LiLa4AuO8 (Cmmm, no. 65), +4.5% uniaxial deformation along [001], cell otherwise fixed | DFT-PBEsol | electron effective mass: 1.17 electron masses